Calculated properties

crystal; space group; theory; D_calc [g/cm^3]; energy above the lowest-energy combination of other phases [meV per atom]; cohesive energy [eV/atom]
rhombohedral ZnInAsTe; R3m; r²SCAN+rVV10; 5.63; 10; 2.90